Calculated properties

formula; space group; case; functional; result
SrZrRhAl; F-43m; -; r2SCAN meta-GGA; calculated Eg (direct) 1.024 eV
TiTaW2; F-43m; -; DFT-LDA; "near-Fermi-level density of states (DOS, window half-width ≈ 0.2 eV) 1.046 states/eV per atom; average Fermi velocity 5.593 10⁵ m/s"
alpha-O7V2Zn2; No. 15; +3% biaxial strain in the (001) plane, other dimensions held; r2SCAN0; calculated energy gap 5.2 eV
antiperovskite Sr3SnO; Pm-3m; -; MS-PBEl; average volume per atom 28 Å³/atom
Fe5In; P-3m1; -; PET-OMat-S (machine-learned potential); "stiffness matrix element C44 51.26 GPa; νH 0.326; polycrystalline longitudinal elastic wave velocity vl 4.791 km/s; polycrystalline shear wave velocity 2.437 km/s; Debye temperature ΘD from the average sound velocity 345.1 K"
cubic Br3CaCs; -; -; r2SCAN+D3(BJ); average volume per atom 37 Å³/atom
Al2B2InN5; No. 44; +1.5% uniaxial strain along [001]; DFT (PBEsol); "elastic strain energy 2.202 meV per atom; applied uniaxial stress (σ > 0 for tension) 5.198 GPa"
Pb2SnTe4Zn; No. 99; -; HSE06 hybrid DFT; calculated energy gap 0.0 eV